Relaxed structures from a DFT study of Cu on Ga's site at the Ga core of the Frank partial of vacancy type in GaAs (F-43m)

They can include metastable forms and reference structures, such as a clean host or a free molecule. Learned potentials proposed many of the starting structures, and made any amorphous part.

The defect in the dipole's cell (As308CuGa307, net moment 1 μB), relaxed in r2SCAN:
616
Lattice="21.3215 -21.2769 -1.8854 20.0624 21.2769 1.9412 0 0 16.0337" pbc="T T T"
As 23.962 -11.881 0.05
Ga 26.28 -11.051 0.028
As 26.279 -8.595 0.03
Ga 28.525 -7.632 0.005
Ga 7.864 -6.64 0.044
As 28.485 -5.225 0.012
Ga 24.004 -4.548 0.038
As 7.915 -4.17 0.032
Ga 10.278 -3.616 -0.031
Ga 3.347 -2.958 0.032
As 24.117 -2.114 0.038
Ga 29.576 -1.725 0.039
Ga 26.385 -1.227 0.012
As 3.495 -0.473 0.043
As 19.102 -18.35 0.091
Ga 21.483 -17.586 0.094
As 21.578 -15.121 0.072
Ga 23.933 -14.344 0.06
Ga 16.945 -14.098 0.077
As 16.999 -11.632 0.07
Ga 19.344 -10.947 0.065
Ga 12.43 -10.401 0.078
As 19.375 -8.496 0.063
As 12.444 -7.945 0.09
Ga 21.697 -7.756 0.052
Ga 14.813 -7.387 0.059
As 33.077 -7.418 0.052
Ga 35.282 -6.176 0.053
As 21.703 -5.31 0.052
As 14.846 -4.955 0.061
Ga 17.191 -4.322 0.068
Ga 30.562 -3.963 0.078
As 35.23 -3.689 0.149
Ga 37.579 -2.874 0.053
As 17.251 -1.902 0.091
Ga 19.568 -1.169 0.069
Ga 12.703 -0.591 0.096
As 37.697 -0.363 0.052
Ga 14.956 2.128 0.22
As 12.601 1.742 0.871
Ga 9.468 7.572 1.789
As 7.357 6.182 1.939
As 14.09 7.672 1.926
As 9.533 10.03 1.877
Ga 11.675 11.361 1.92
Ga 27.454 -14.294 2.035
As 27.468 -11.794 2.04
Ga 29.678 -10.626 2.015
As 29.75 -8.167 2.029
Ga 25.142 -7.78 2.038
Ga 31.843 -6.727 2.045
As 25.135 -5.329 2.041
Ga 27.394 -4.413 2.022
As 31.967 -4.217 2.031
As 4.504 -3.836 2.033
Ga 6.892 -3.167 2.034
Cu 34.022 -2.851 2.046
As 27.728 -1.983 2.028
Ga 23.009 -1.249 2.046
As 7.172 -0.653 2.023
As 34.077 -0.361 2.034
Ga 4.809 0.315 2.021
Ga 31.973 0.985 2.022
As 23 1.177 2.044
Ga 25.311 1.948 2.029
As 4.966 2.817 2.011
As 32.157 3.482 2.017
Ga 7.371 3.606 2.018
Ga 34.543 4.038 2.022
As 25.311 4.356 2.02
As 18.54 4.529 2.045
Ga 27.66 4.915 2.016
Ga 20.83 5.306 2.026
As 34.652 6.525 2.012
As 27.73 7.352 2.003
As 20.847 7.745 1.994
Ga 30.108 7.862 2.006
Ga 23.163 8.481 1.996
Ga 16.338 8.599 1.965
As 30.124 10.321 1.998
As 23.188 10.923 1.983
As 16.305 11.037 1.954
Ga 25.529 11.603 1.988
Ga 18.612 11.877 1.966
As 25.563 14.051 1.978
As 18.632 14.329 1.959
Ga 20.972 15.108 1.967
As 21.04 17.566 1.962
As 22.676 -18.411 2.102
Ga 17.934 -17.489 2.091
As 25.114 -15.152 2.067
As 18.062 -15.009 2.08
Ga 20.42 -14.279 2.077
As 20.475 -11.814 2.068
As 13.545 -11.333 2.071
Ga 22.809 -11.05 2.056
Ga 15.898 -10.715 2.074
As 22.833 -8.592 2.053
As 15.92 -8.263 2.075
As 8.959 -7.566 2.055
Ga 18.266 -7.62 2.068
Ga 11.308 -6.961 2.064
As 18.292 -5.182 2.072
As 11.324 -4.476 2.07
Ga 20.607 -4.452 2.059
Ga 13.733 -4.11 2.067
As 20.698 -2.016 2.062
As 13.71 -1.715 2.075
Ga 16.087 -1.067 2.082
Ga 38.938 0.439 2.052
As 16.259 1.327 2.096
Ga 18.528 2.099 2.063
Ga 13.989 5.274 2.13
As 11.566 4.752 2.539
As 12.746 1.504 3.387
As 10.848 6.888 3.665
As 35.231 -3.694 3.947
Ga 12.89 8.295 3.908
As 12.892 10.733 3.924
As 15.135 14.273 3.946
As 19.965 20.874 3.949
Ga 26.267 -11.051 4.045
As 26.27 -8.594 4.047
As 12.446 -7.934 4.045
Ga 28.501 -7.601 4.027
As 33.083 -7.433 4.024
As 28.473 -5.205 4.04
Ga 24.007 -4.551 4.049
Ga 30.566 -3.969 3.996
Ga 3.347 -2.961 4.028
Ga 29.575 -1.728 3.983
Ga 26.385 -1.235 4.042
As 3.5 -0.477 4.001
As 37.697 -0.366 4.05
Ga 1.157 0.391 3.995
As 30.571 0.474 4.015
Ga 35.346 0.522 3.985
As 26.418 1.145 4.041
Ga 21.87 2.019 4.048
Ga 15.04 2.123 4.03
As 8.552 2.612 4.046
As 35.621 3.056 4.029
Ga 3.743 3.647 3.996
As 28.748 4.099 4.039
As 21.92 4.453 4.036
Ga 31.135 4.478 4.033
Ga 24.228 5.19 4.039
Ga 17.434 5.355 4.047
As 31.212 6.938 4.017
Ga 33.577 7.483 4.019
As 24.275 7.62 4
As 17.439 7.787 3.988
Ga 26.617 8.27 3.985
Ga 19.737 8.593 3.998
As 26.644 10.706 3.986
As 19.748 11.039 3.976
Ga 29.018 11.25 3.999
Ga 15.132 11.807 3.954
Ga 22.075 11.8 3.983
As 22.118 14.255 3.974
Ga 24.471 14.968 3.983
Ga 17.453 15.148 3.958
As 17.484 17.611 3.951
Ga 19.85 18.395 3.959
As 19.104 -18.348 4.098
Ga 21.487 -17.589 4.106
As 21.576 -15.124 4.085
Ga 23.93 -14.348 4.075
Ga 16.942 -14.109 4.082
As 23.954 -11.884 4.063
As 16.997 -11.641 4.075
Ga 19.343 -10.951 4.073
Ga 12.436 -10.39 4.06
As 19.375 -8.5 4.07
Ga 21.698 -7.759 4.06
Ga 14.811 -7.367 4.085
Ga 7.857 -6.636 4.059
Ga 35.285 -6.176 4.064
As 21.705 -5.313 4.061
As 14.837 -4.929 4.094
Ga 17.188 -4.319 4.077
As 7.9 -4.163 4.063
Ga 37.576 -2.878 4.072
As 24.116 -2.117 4.052
As 17.251 -1.899 4.069
Ga 19.567 -1.163 4.056
Ga 12.709 -0.783 4.134
Ga 8.246 0.111 4.148
As 19.569 1.268 4.093
As 15.169 4.519 4.09
Ga 10.268 -3.639 4.176
Ga 11.023 3.095 4.25
As 10.354 -1.22 4.815
Ga 28.647 1.798 4.79
Ga 9.554 7.33 5.789
As 9.599 9.878 5.831
As 7.345 6.145 5.901
As 13.992 7.541 5.94
Ga 11.676 11.339 5.921
Ga 27.489 -14.315 6.048
As 27.485 -11.809 6.036
Ga 29.713 -10.672 5.956
As 29.771 -8.196 6.001
Ga 31.89 -6.783 6.026
Ga 27.394 -4.394 6.046
As 31.888 -4.255 6.028
As 4.468 -3.85 6.041
Ga 34.13 -2.97 6.001
As 27.759 -1.97 6.036
As 34.151 -0.343 6.03
Ga 4.663 0.335 6.03
Ga 38.948 0.444 6.044
Ga 31.961 0.847 6.027
As 22.956 1.167 6.049
Ga 25.238 1.909 6.033
As 4.949 2.819 6
As 32.158 3.401 6.023
Ga 7.371 3.598 6.018
Ga 34.531 4.019 6.03
As 25.349 4.338 6.026
Ga 27.683 5.048 6.018
Ga 20.813 5.295 6.041
As 34.647 6.51 6.026
As 27.716 7.449 6.009
As 20.859 7.737 5.999
Ga 30.111 7.882 6.014
Ga 16.251 8.532 5.981
Ga 23.172 8.482 6.002
As 30.132 10.336 6.008
As 23.19 10.922 5.989
As 16.28 10.991 5.961
Ga 25.534 11.584 5.996
Ga 18.591 11.855 5.976
As 25.562 14.037 5.99
As 18.622 14.314 5.963
Ga 20.964 15.099 5.973
As 21.038 17.56 5.962
As 22.688 -18.409 6.114
Ga 17.935 -17.495 6.099
As 25.133 -15.152 6.076
As 18.057 -15.013 6.089
Ga 20.415 -14.281 6.086
As 20.472 -11.815 6.078
As 13.534 -11.314 6.078
Ga 22.805 -11.048 6.068
Ga 15.896 -10.73 6.079
As 22.832 -8.589 6.066
As 15.92 -8.283 6.077
Ga 25.14 -7.772 6.052
As 8.972 -7.573 6.061
Ga 18.264 -7.626 6.076
Ga 11.357 -7.089 6.077
As 25.138 -5.322 6.056
As 18.287 -5.189 6.078
As 11.41 -4.661 6.084
Ga 20.601 -4.459 6.066
Ga 13.745 -4.006 6.101
Ga 6.834 -3.168 6.064
As 20.668 -2.025 6.068
As 13.858 -1.561 6.142
Ga 22.984 -1.26 6.053
Ga 16.208 -1.025 6.089
As 6.924 -0.637 6.084
As 16.059 1.379 6.136
Ga 18.393 2.114 6.08
As 18.511 4.54 6.071
Ga 13.891 5.088 6.074
As 12.106 3.439 6.381
As 10.384 -1.185 7.343
Ga 28.634 1.815 7.264
As 10.703 6.862 7.844
Ga 12.82 8.215 7.935
As 12.87 10.683 7.93
As 15.139 14.25 7.945
Ga 26.283 -11.048 8.045
As 26.287 -8.59 8.049
Ga 28.536 -7.628 8.021
As 33.071 -7.443 8.044
As 28.506 -5.219 8.035
As 7.915 -4.17 8.048
Ga 30.559 -3.91 8.04
Ga 10.278 -3.615 7.985
Ga 3.353 -2.958 8.049
Ga 29.554 -1.708 8.042
Ga 26.381 -1.229 8.032
Ga 8.333 0.206 7.964
Ga 1.155 0.394 8.033
As 30.554 0.485 8.031
Ga 35.364 0.507 8.047
As 26.415 1.151 8.028
As 8.582 2.821 8.046
As 35.618 3.042 8.036
Ga 3.764 3.648 8.005
As 28.744 4.112 8.008
As 21.927 4.451 8.04
Ga 31.135 4.471 8.011
Ga 24.233 5.189 8.013
As 31.213 6.934 8.016
Ga 33.573 7.494 8.024
As 24.273 7.619 8.012
As 17.447 7.786 7.982
Ga 26.615 8.267 8.03
Ga 19.743 8.589 7.992
As 26.64 10.702 8.011
As 19.749 11.034 7.98
Ga 29.012 11.247 8.01
Ga 15.113 11.775 7.958
Ga 22.074 11.795 7.99
As 22.11 14.248 7.98
Ga 24.459 14.958 7.987
Ga 17.46 15.135 7.967
As 17.506 17.602 7.951
Ga 19.872 18.399 7.967
As 19.99 20.878 7.955
As 19.104 -18.346 8.107
Ga 21.489 -17.584 8.11
As 21.579 -15.12 8.089
Ga 23.935 -14.343 8.077
Ga 16.944 -14.105 8.094
As 23.965 -11.879 8.067
As 16.997 -11.637 8.087
Ga 19.342 -10.95 8.082
Ga 12.429 -10.402 8.094
As 19.373 -8.499 8.08
As 12.444 -7.945 8.106
Ga 21.695 -7.757 8.07
Ga 14.812 -7.387 8.076
Ga 7.865 -6.639 8.06
Ga 35.286 -6.251 8.065
As 21.701 -5.311 8.071
As 14.845 -4.955 8.078
Ga 24.001 -4.548 8.058
Ga 17.19 -4.322 8.084
As 35.28 -3.732 8.064
Ga 37.642 -2.858 8.069
As 24.113 -2.114 8.054
As 17.25 -1.902 8.108
Ga 19.567 -1.168 8.085
Ga 12.704 -0.59 8.113
As 3.495 -0.472 8.059
As 37.714 -0.359 8.063
As 19.574 1.262 8.054
Ga 21.873 2.017 8.053
As 15.11 4.534 8.117
Ga 17.389 5.357 8.079
Ga 14.956 2.127 8.236
Ga 10.722 4.349 8.159
As 12.601 1.742 8.891
Ga 9.47 7.567 9.804
As 14.089 7.671 9.939
As 9.532 10.025 9.891
Ga 11.681 11.341 9.928
Ga 29.685 -10.628 10.031
As 29.759 -8.166 10.046
Ga 27.404 -4.399 10.038
As 27.735 -1.969 10.042
As 7.173 -0.653 10.04
Ga 4.809 0.315 10.038
Ga 31.892 0.982 10.043
Ga 25.308 1.948 10.044
As 4.966 2.817 10.027
As 32.161 3.469 10.035
Ga 7.371 3.605 10.036
Ga 34.546 4.025 10.039
As 25.309 4.356 10.037
Ga 27.657 4.918 10.033
Ga 20.829 5.306 10.042
As 7.357 6.181 9.956
As 34.65 6.516 10.029
As 27.729 7.354 10.019
As 20.847 7.744 10.01
Ga 30.108 7.86 10.022
Ga 23.163 8.48 10.012
Ga 16.339 8.592 9.981
As 30.124 10.319 10.015
As 23.189 10.923 9.999
As 16.308 11.03 9.966
Ga 25.529 11.602 10.004
Ga 18.615 11.871 9.982
As 25.563 14.05 9.994
As 18.638 14.324 9.973
Ga 20.978 15.106 9.984
As 21.047 17.565 9.977
As 22.677 -18.409 10.12
Ga 17.937 -17.495 10.112
As 25.115 -15.15 10.084
As 18.06 -15.014 10.098
Ga 20.42 -14.281 10.095
Ga 27.456 -14.293 10.052
As 20.475 -11.816 10.085
As 27.472 -11.792 10.056
As 13.545 -11.334 10.087
Ga 22.81 -11.049 10.073
Ga 15.897 -10.716 10.091
As 22.836 -8.591 10.07
As 15.919 -8.264 10.091
Ga 25.146 -7.775 10.055
As 8.958 -7.566 10.071
Ga 18.265 -7.62 10.085
Ga 11.308 -6.96 10.081
Ga 31.892 -6.79 10.058
As 25.145 -5.324 10.057
As 18.29 -5.182 10.089
As 11.324 -4.475 10.087
Ga 20.604 -4.452 10.076
As 31.886 -4.27 10.054
Ga 13.733 -4.11 10.084
As 4.507 -3.836 10.05
Ga 6.895 -3.166 10.051
Ga 34.071 -2.931 10.064
As 20.696 -2.016 10.079
As 13.71 -1.715 10.093
Ga 23.006 -1.248 10.062
Ga 16.087 -1.066 10.1
As 34.08 -0.307 10.056
Ga 38.948 0.449 10.068
As 22.998 1.178 10.06
As 16.259 1.328 10.113
Ga 18.528 2.099 10.08
As 18.539 4.529 10.061
Ga 13.989 5.274 10.143
As 11.567 4.748 10.553
As 12.747 1.503 11.406
As 10.848 6.884 11.681
Ga 12.892 8.288 11.924
As 12.891 10.725 11.941
Ga 28.512 -7.593 12.044
As 28.493 -5.194 12.05
Ga 3.353 -2.961 12.046
Ga 29.553 -1.704 12.03
As 3.501 -0.477 12.018
Ga 1.158 0.393 12.016
Ga 15.04 2.124 12.049
As 35.619 3.045 12.049
Ga 3.745 3.648 12.013
As 31.213 6.933 12.032
Ga 33.576 7.481 12.035
As 24.275 7.62 12.017
As 17.439 7.785 12.006
Ga 26.617 8.27 12.003
Ga 19.738 8.59 12.016
As 26.644 10.706 12.003
As 19.75 11.036 11.994
Ga 29.017 11.25 12.016
Ga 15.136 11.781 11.97
Ga 22.077 11.798 12.001
As 15.149 14.253 11.961
As 22.121 14.254 11.991
Ga 24.474 14.968 12
Ga 17.469 15.133 11.975
As 17.504 17.6 11.967
Ga 19.872 18.397 11.976
As 19.969 20.875 11.966
As 19.105 -18.347 12.121
Ga 21.488 -17.588 12.125
As 21.578 -15.122 12.103
Ga 23.932 -14.346 12.092
Ga 16.943 -14.108 12.1
As 23.958 -11.881 12.08
As 16.998 -11.64 12.092
Ga 19.343 -10.951 12.09
Ga 26.271 -11.046 12.062
Ga 12.436 -10.39 12.076
As 26.279 -8.587 12.062
As 19.375 -8.499 12.086
As 12.446 -7.934 12.061
Ga 21.698 -7.758 12.076
As 33.075 -7.455 12.065
Ga 14.811 -7.367 12.101
Ga 7.858 -6.636 12.076
Ga 35.286 -6.252 12.079
As 21.705 -5.312 12.076
As 14.837 -4.929 12.111
Ga 24.005 -4.55 12.061
Ga 17.187 -4.319 12.094
As 7.901 -4.163 12.081
Ga 30.557 -3.903 12.066
As 35.279 -3.734 12.071
Ga 37.64 -2.856 12.085
As 24.114 -2.116 12.069
As 17.251 -1.899 12.086
Ga 19.567 -1.162 12.074
Ga 26.381 -1.233 12.058
As 37.712 -0.357 12.073
As 30.552 0.487 12.053
Ga 35.362 0.51 12.067
As 26.412 1.146 12.059
As 19.568 1.268 12.11
Ga 21.87 2.019 12.066
As 8.552 2.612 12.064
As 28.745 4.108 12.057
As 15.168 4.521 12.106
As 21.919 4.453 12.054
Ga 31.134 4.472 12.055
Ga 24.228 5.189 12.057
Ga 17.434 5.353 12.065
Ga 10.268 -3.64 12.194
Ga 12.71 -0.784 12.153
Ga 8.246 0.111 12.165
Ga 11.024 3.095 12.268
As 10.354 -1.221 12.833
Ga 28.631 1.816 12.817
Ga 9.554 7.327 13.805
As 9.597 9.875 13.85
As 7.346 6.145 13.918
Ga 11.68 11.32 13.944
Ga 29.713 -10.67 13.975
As 29.772 -8.194 14.021
Ga 4.663 0.336 14.048
As 4.949 2.819 14.017
As 32.159 3.403 14.046
Ga 7.371 3.598 14.035
As 25.349 4.338 14.043
Ga 27.682 5.05 14.041
As 34.647 6.513 14.041
As 27.715 7.45 14.028
As 13.991 7.542 13.96
As 20.859 7.736 14.017
Ga 30.111 7.883 14.029
Ga 16.252 8.526 14
Ga 23.173 8.481 14.02
As 30.132 10.337 14.022
As 23.19 10.922 14.007
As 16.282 10.986 13.983
Ga 25.535 11.583 14.013
Ga 18.594 11.85 13.994
As 25.563 14.037 14.008
As 18.627 14.309 13.984
Ga 20.969 15.098 13.991
As 21.044 17.56 13.981
As 22.688 -18.409 14.132
Ga 17.933 -17.487 14.121
As 25.133 -15.152 14.093
As 18.06 -15.006 14.107
Ga 20.416 -14.277 14.104
Ga 27.489 -14.315 14.065
As 20.473 -11.812 14.095
As 27.486 -11.809 14.053
As 13.535 -11.311 14.094
Ga 22.806 -11.046 14.084
Ga 15.896 -10.727 14.096
As 22.832 -8.588 14.08
As 15.921 -8.282 14.093
Ga 25.14 -7.771 14.066
As 8.973 -7.573 14.078
Ga 18.265 -7.625 14.092
Ga 11.357 -7.09 14.094
Ga 31.89 -6.781 14.071
As 25.138 -5.321 14.065
As 18.288 -5.188 14.094
As 11.41 -4.662 14.101
Ga 20.602 -4.459 14.081
Ga 27.394 -4.394 14.054
As 31.884 -4.256 14.075
Ga 13.745 -4.006 14.118
As 4.468 -3.85 14.06
Ga 6.834 -3.168 14.082
Ga 34.124 -2.966 14.123
As 20.669 -2.025 14.086
As 27.757 -1.97 14.061
Ga 22.984 -1.259 14.071
Ga 16.208 -1.024 14.106
As 6.924 -0.637 14.101
As 34.148 -0.34 14.081
Ga 38.949 0.446 14.091
Ga 31.958 0.851 14.06
As 22.955 1.167 14.068
Ga 25.236 1.909 14.055
Ga 18.394 2.114 14.098
Ga 34.531 4.022 14.053
As 18.511 4.54 14.089
Ga 13.892 5.088 14.095
Ga 20.813 5.295 14.059
As 13.859 -1.562 14.16
As 16.059 1.38 14.154
As 12.104 3.445 14.401
Ga 28.645 1.806 15.29
As 10.384 -1.186 15.36
As 10.702 6.866 15.862
Ga 8.332 0.206 15.981
As 26.419 1.152 16.048
Ga 3.763 3.648 16.022
As 28.747 4.109 16.025
Ga 31.136 4.481 16.034
Ga 24.233 5.188 16.031
As 31.212 6.941 16.031
Ga 33.573 7.498 16.04
As 24.273 7.619 16.029
As 17.447 7.786 16.002
Ga 12.819 8.215 15.959
Ga 26.615 8.267 16.048
Ga 19.744 8.589 16.01
As 12.87 10.685 15.958
As 26.641 10.702 16.029
As 19.749 11.035 16
Ga 29.012 11.247 16.026
Ga 15.112 11.776 15.978
Ga 22.075 11.795 16.008
As 22.11 14.248 15.999
As 15.137 14.253 15.979
Ga 24.459 14.957 16.005
Ga 17.459 15.137 15.982
As 17.503 17.604 15.981
Ga 19.872 18.4 15.983
As 19.99 20.879 15.975
Ga 1.155 0.393 16.054
As 30.565 0.479 16.067
Ga 35.346 0.527 16.127
As 19.574 1.262 16.072
Ga 21.873 2.017 16.072
As 8.583 2.821 16.064
As 35.621 3.057 16.054
As 15.111 4.534 16.137
As 21.928 4.45 16.058
Ga 17.389 5.357 16.098
Ga 10.722 4.356 16.179
